gaseous RuF3(OH) (name: trifluoro(hydroxo)ruthenium) was studied in binary-encounter-Bethe (BEB) theory on Hartree-Fock orbitals with an ωB97M-V threshold (remark: not checked against measurements; its ionization threshold is unsure; a ground state's spin is unsure), where its total electron-impact ionization cross section at 12 eV equals 0.00334 Å². Within r2SCAN, the recoil ejection of N from the surface of (110) surface of copper, initially bare, with 16.7 nitrogen atoms added per square nanometer (kick along the outward normal to the N atom, which has 4 N-Cu bonds to the surface and lies 0.05 Å below the highest atom, 0.72 nm² cell at 0 K) is found to have a mean length of its N-Cu bonds to the surface (before the kick) of 1.82 Å, a Bader charge of the kicked N (before the kick) of -1.14 e and a mean Bader charge of the Cu bonded to it (before the kick) of 0.54 e. the O-site N dopant in amorphous InGaZnO (In/Ga/Zn = 2/2/1) (at an O site originally bonded to Ga at 1.85 Å, Ga at 1.86 Å, In at 2.25 Å) was studied in DD-PBE0 (remark: a learned potential made the glass; not checked against measurements, and a related check on crystals missed; a single hole may be bound too weakly; one site in one model; includes a lasting rearrangement of the glass), where its effective correlation energy U equals 0.14 eV. initially clean rutile GeO2(110) with 5.6 adsorbed HF molecules per nm² (1.07 nm² cell) was studied in RPBE//r2SCAN+rVV10 (remark: sensitive to the slab's thickness), where its shift of the vacuum level from the unmodified surface (against the potential deep in the slab) equals -0.14 eV. Within rev-vdW-DF2 on r2SCAN+rVV10 geometries, individual Ta atom on a free-standing 1H-MoTe2 monolayer in which O occupies one Te site of the upper Te plane (remark: the same calculation in r2SCAN+rVV10 missed its lab check) is found to have a binding energy (at its deepest site, against the free atom, positive if bound) of 6.64 eV and an energy relative to an adatom on the pristine sheet (at its deepest site) of -4.42 eV. Within HSE06-D3(BJ)//r2SCAN+rVV10, the etch step (*Si)2(*SiF)SiF + NF3(g) → (*Si)(*SiF)SiF2 + *Si(NF2) (NF3 breaking the Si-Si back bond) on F-terminated Si(100)-(2×1) (one F per dimer atom) (1.18 nm² cell) (remark: its k-points omit Γ, so the gap may be too wide; other bonds change too) is found to have a computed gap of the thin slab with its surface states (with the products adsorbed) of 2.02 eV. The etch step (*N)(*O)2SiF + HCl(g) → (*N)(*O)SiClF + *OH (HCl breaking the Si-O back bond) on amorphous Si2N2O surface with 1.7 NH2/nm², 3.4 OH/nm² and 3.4 NH/nm² (at the Si that starts bonded to F at 1.59, O at 1.62, O at 1.62 and N at 1.70 Å, whose 1.62 Å bond breaks, 1.18 nm² cell) was studied in HSE06-D3(BJ)//r2SCAN+rVV10 (remark: not checked against measurements; its edge-sharing tetrahedra may be unusually reactive; one patch of a glass that a learned potential made; one site of one small amorphous model; the surface is metastable, as it has a lower form), where its reaction energy (from the separated reactants to the product) equals 0.17 eV. Within DD-PBE0 on HSE06 geometries, a defect pair of the lithium interstitial and a manganese substitutional on gallium (Li_i–Mn_Ga) in α-GaN (charge 0, spin 5/2, about Cs symmetry, nucleus: Ga with 4 N at 1.90 to 1.96 Å, 3.09 Å from the atom with the most spin, mean of 2 alike) (remark: the isotropic part lacks core polarization) is found to have an isotropic ⁶⁹Ga hyperfine coupling a of 11.1 MHz and an axial ⁶⁹Ga hyperfine coupling b (A∥ = a + 2b) of 0.74 MHz. The reaction NH3(g) → NH2* + H* (dissociative adsorption; NH2 goes to the Ge atom and H to the Sn atom) at the two atoms of one dimer (bare Ge and bare Sn) on 2×1-reconstructed Ge(001), otherwise H-terminated (2.56 nm² cell) was studied in transition-state theory on RPBE//r2SCAN+rVV10 (remark: r2SCAN+rVV10 missed its lab check on barriers), where its log10 of the rate of crossing the barrier in s⁻¹ (from the gas at 1 Torr, per free site, 300 °C) equals -6.2, its log10 of the rate of crossing the barrier in s⁻¹ (from the gas at 1 Torr, per free site, 400 °C) equals -4.9, its log10 of the rate of crossing the barrier in s⁻¹ (from the gas at 1 Torr, per free site, 500 °C) equals -3.9, its log10 of the rate constant of crossing the barrier in s⁻¹ (from the adsorbed state, 300 °C) equals -1.0, its log10 of the rate constant of crossing the barrier in s⁻¹ (from the adsorbed state, 400 °C) equals 1.0 and its log10 of the rate constant of crossing the barrier in s⁻¹ (from the adsorbed state, 500 °C) equals 2.4. An O atom (bonded to 2 In and 2 Zn at 1.94 to 2.23 Å) in amorphous In-Zn oxide (In:Zn = 2:1) (defect-free, quenched sample 4) was studied in r2SCAN (remark: such values missed their lab check; a learned potential made the glass; the sign means little, as η is near 1), where its quadrupole coupling C_Q of ¹⁷O equals -2.97 MHz and its field-gradient asymmetry η equals 1. Within HISS + transition-state theory with a kT/h prefactor, a Si dangling bond (backed by two Si and one O) near the interface of HfO2/SiO2 on Si(001) (0.6 Å into the Si from interface 1, the upper (001) face of Si against SiO2, total charge +1, reaction: Si-H → bare Si + H in a nearby bond) (remark: one path at one site in one model; the products have a lower arrangement; the same calculation in HSE06 missed its lab check) is found to have a log10 of the zero-point-corrected reverse rate per second (at 125 °C) of 5.2 and a log10 of the zero-point-corrected reverse rate per second (at 400 °C) of 8.6. Within DD-PBE0 on HSE06 geometries, B on Al's site next to Ca on Al's site in wurtzite AlN (space group P63mc) (charge +1, spin 1, about C1 symmetry, nucleus: N with 3 Al at 1.88 to 1.95 Å and 1 Ca at 2.92 Å, with the most spin) is found to have an isotropic ¹⁴N hyperfine coupling a of 12.9 MHz, an axial ¹⁴N hyperfine coupling b (A∥ = a + 2b) of 18.3 MHz, a quadrupole coupling eQVzz/h of ¹⁴N of 5.46 MHz and a net spin on the atom (in its Voronoi cell) of 0.823 electrons. Within LAK ΔSCF on r2SCAN geometries, the O atom (of those within 4 Å) whose 1s level changes most at an O vacancy holding one H (charge +1) in amorphous In-Ga-O with In:Ga = 1:5 (remark: not checked against measurements; a learned potential made the glass; without the cell's charged background, about 0.2 eV higher per unit of positive charge; some sites aren't minima in HSE06; some sites include a lasting rearrangement of the glass) is found to have a core-level O 1s binding-energy shift (relative to its element's mean in the defect-free film, mean over 24 sites) of 0.28 eV, a core-level O 1s binding-energy shift (relative to its element's mean in the defect-free film, lowest of 24 sites) of -0.51 eV, a core-level O 1s binding-energy shift (relative to its element's mean in the defect-free film, highest of 24 sites) of 0.86 eV, a core-level O 1s binding-energy shift (relative to its element's mean in the defect-free film, mean over the 11 sites where it's bonded to 3 Ga) of 0.27 eV and a core-level O 1s binding-energy shift (relative to its element's mean in the defect-free film, mean over the 10 sites where it's bonded to 1 In and 2 Ga) of 0.28 eV. Within r2SCAN, a defect pair of a boron substitutional on magnesium and an aluminum substitutional on magnesium (B_Mg–Al_Mg) in rock-salt MgO (in its lowest form at each charge) (remark: the supercell may bias an open shell's anisotropy; not checked against measurements) is found to have a lowest principal value of the elastic dipole (positive if it expands the crystal) (charge +1, Fermi level at the valence band top) of -7.4 eV, a middle principal value of the elastic dipole (positive if it expands the crystal) (charge +1, Fermi level at the valence band top) of -4.0 eV and a highest principal value of the elastic dipole (positive if it expands the crystal) (charge +1, Fermi level at the valence band top) of 5.0 eV. H transfer from adsorbed CH3CH(CH3)OH to the surface, leaving adsorbed CH3C(CH3)OH, on Rh(111) already bearing 1.9 MeCp ligands per square nanometer (1.57 nm² cell) was studied in harmonic transition-state theory on optB88-vdW//rev-vdW-DF2 (remark: the same calculation in rev-vdW-DF2 missed its lab check on clean surfaces' barriers; any barrier to entering the layer is left out; may be too fast, as any rise to the separated fragments isn't counted), where its log10 of the reaction probability per collision from the gas (300 °C, if the layer doesn't block it) equals -2.9. Within r2SCAN+rVV10 on rev-vdW-DF2 geometries, an ordered monolayer of the sulfonic acid C10H5F17O3S (R-SO3H → RSO3* + H*, R = 1H,1H,2H,2H-perfluorodecyl, H* on a surface anion) on adsorbate-free β-phase Ga2O3(010) (remark: this kind of calculation missed its lab check) is found to have a packing density with the lowest energy per molecule (out of 1.46 and 2.91) of 1.46 molecules/nm². The reaction O-Ga(NMe2)2* + NH3 → O-Ga(NH2)(NMe2)* + HNMe2 (co-reactant's ligand exchange; following O-H* + Ga(NMe2)3 → O-Ga(NMe2)2* + HNMe2; the grafted Ga is bonded to one O and one OH of the surface) on α-cristobalite SiO2(101) slab with 4.9 single Si–OH groups per square nanometer of surface (1.63 nm² cell) was studied in HSE06-D3(BJ)//r2SCAN+rVV10 (remark: not checked against measurements; includes a rearrangement of the surface), where its adsorption energy before reaction (negative if bound) equals -0.88 eV. interstitial O in non-crystalline In-Zn oxide of metal ratio In:Zn = 5:1 (at a site where it rests at charge 0 as a peroxide ion, with O bonded to In at 2.31 Å, In at 2.36 Å, In at 2.42 Å, and O bonded to Zn at 2.06 Å, In at 2.20 Å, In at 2.39 Å) was studied in HSE06 (remark: a learned potential made the glass; not checked against measurements, and a related check on crystals missed; a single hole may be bound too weakly; one site in one model; a lower form of another sort isn't counted), where its effective correlation energy U equals -1.13 eV. Within r2SCAN+rVV10, an MFM capacitor at 0 V (ferroelectric: Pca21 Hf0.5Zr0.5O2 (111), both electrodes: Ir (111)) (6 cation planes thick, ordered alloy, fcc Ir strained to fit the film, abrupt single-domain model, polarization counted from cubic fluorite, with 1 O added for each outermost cation at its top interface, polarized toward the top interface) (remark: not checked against measurements) is found to have a shift of the top interface's electron barrier from the stoichiometric interface's of 0.89 eV. A rhodium substitutional on zinc (Rh_Zn) in wurtzite ZnO (charge 0, spin 3/2, about C3v symmetry, nucleus: O with 3 Zn at 1.96 Å and 1 Rh at 2.14 Å, 2.14 Å from the atom with the most spin) was studied in HSE06, where its principal ¹⁷O hyperfine value (smallest in size) equals -15.7 MHz, its principal ¹⁷O hyperfine value (middle in size) equals -15.7 MHz, its principal ¹⁷O hyperfine value (largest in size) equals -29.8 MHz and its core-polarization part of the isotropic ¹⁷O hyperfine coupling equals 5.44 MHz. cyclo[CCCCHCHCH]* on Si/Ti-terminated Ti5Si3(0001) was studied in rev-vdW-DF2 (remark: this method missed its lab check; the program warned about an electronic state), where its formation energy (against CH4(g) and H2(g)) equals 5.33 eV. Within harmonic transition-state theory on optB88-vdW//rev-vdW-DF2, the splitting of surface-bound N2O into surface-bound NO and N on the iridium (111) surface already carrying 1.9 cyclopentadienyl ligands per square nanometer (1.61 nm² cell) (remark: the same calculation in rev-vdW-DF2 missed its lab check on clean surfaces' barriers; the layer has a lower arrangement that the search missed; the barrier may be too high, as the path starts above the reactants' lowest state; counts from the reactant's rearranged layer; the top may be too high, as its layer is in a higher form than the reactant's) is found to have a log10 of the backward rate constant in s⁻¹ (300 °C, per site at unit coverages) of -1.2 and a log10 of the reaction probability per collision from the gas (300 °C, if the layer doesn't block it) of -1.7. Interstitial B in C (space group Fd-3m) (charge -1) was studied in HSE06 (partly with r2SCAN force constants) + T-matrix (remark: not checked against measurements; from a small supercell, whose images affect the defect strongly), where its lowest resonant phonon-scattering frequency (sharp or broad, from the scattering phase shifts) equals 13 THz. Within rev-vdW-DF2, AlH(CH3)2I adsorbed on Al/Cu-terminated θ-CuAl2 (101) slab (remark: a bond is so stretched that an adsorbate may be little more than its pieces; some starts fell apart, so it may be short-lived) is found to have a Al-C bond length within the adsorbate of 1.97 Å and a Al-I bond length within the adsorbate of 3.04 Å. K on Ti's site in rhombohedral BaTiO3 (with the pure elements as reservoirs) was studied in r2SCAN with HSE06 band edges (remark: not checked against measurements), where its formation energy with Fermi level in mid gap equals 9.00 eV and its most stable charge with Fermi level in mid gap equals -3 e. gaseous Ti(NMe2)3(OSiH3) (name: tris(dimethylamido)(siloxo)titanium) was studied in ωB97M-V//ωB97X-D3(BJ), where its N 2p share of the orbital emptied by vertical ionization equals 67 %, its H 1s share of the orbital emptied by vertical ionization equals 17 %, its Ti 3d share of the orbital emptied by vertical ionization equals 10 % and its root-mean-square radius of the orbital emptied by vertical ionization equals 1.6 Å. the reaction Si2H6* + F* → SiH3SiH2* + HF* on Si-terminated MnP-type RhSi(011) (axes b < a < c) precovered with 10.1 F per nm² (1.58 nm² cell) was studied in optB88-vdW//rev-vdW-DF2 (remark: the same calculation in rev-vdW-DF2 missed its lab check on clean surfaces' barriers; the surface itself rearranges; an adsorbed state may be short-lived; the layer has a lower arrangement that the search missed; the barrier may be too high, as the path starts above the reactants' lowest state; the layer rearranges into a lower form than its reference; may include a further rebuilding of the surface; a lower path, on which other bonds change too, may exist), where its activation barrier from the separately adsorbed reactants equals 3.01 eV. Within HSE06 on r2SCAN+rVV10 geometries, o-Hf0.5Zr0.5O2 (Pca2₁, polar) (clamped to the polar phase's (011) plane at -3% biaxial strain, in its own lowest orientation, one quasi-random Hf16Zr16O64 cell) (remark: not checked against measurements) is found to have a highest filled level relative to the polar Pca21 film's (aligned at the anions) of 0.00 eV and a lowest empty level relative to the polar Pca21 film's (aligned at the anions) of 0.00 eV. An O atom (neighbours Ga at 1.83 Å (which has 4 O), Zn at 2.03 Å (4 O), In at 2.10 Å (6 O)) in In-Ga-Zn oxide (amorphous, 1:3:6 metal atomic ratio) (defect-free, quenched sample 7, 1 eV broadening, energy scale calibrated to ZnO's measured peak) was studied in r2SCAN with half a core hole (remark: not checked against measurements; a learned potential made the glass), where its peak cross-section of the O K-edge absorption (1st of 3 peaks) equals 1.12 Mb, its peak cross-section of the O K-edge absorption (2nd of 3 peaks) equals 1.33 Mb and its peak cross-section of the O K-edge absorption (3rd of 3 peaks) equals 0.42 Mb. the reaction TaCl5* → TaCl4* + Cl* on Si-terminated TaSi2(10-12) precovered with 11.8 Si per nm² (1.53 nm² cell) was studied in harmonic transition-state theory on RPBE//rev-vdW-DF2 (remark: a ligand has nearly left the adsorbed molecule; may be too fast, as any rise to the separated fragments isn't counted), where its log10 of the forward rate constant in s⁻¹ (200 °C) equals 12.8, its log10 of the forward rate constant in s⁻¹ (300 °C) equals 12.7 and its log10 of the forward rate constant in s⁻¹ (400 °C) equals 12.7. Within B2GP-PLYP-D3(BJ)//ωB97X-D3(BJ), SnF–N(SiMe3)2 bond cleavage in gaseous SnF[N(SiMe3)2], releasing N(SiMe3)2 (hmds: bis(trimethylsilyl)amido) (remark: not checked against measurements) is found to have a bond dissociation energy at 0 K of 3.77 eV. Within B3LYP-D4/C-PCM, the second transition state in the aqueous cleavage of the Si-C bond of SiF3-C2H5 (a cluster model of a low-k film, as made or after a plasma) by water (3 further explicit waters, in pure water, associative path; at this point: Si-C breaks and 2 H transfers) is found to have a Si-C distance (bond to the leaving group) of 2.048 Å and a magnitude of the imaginary frequency of 1283 cm-1.